Within ωB97X-D3(BJ), gaseous B(NMe2)⁺ (doublet, cation of: (dimethylamido)boron) is found to have a distance between B and N of 1.311 Å.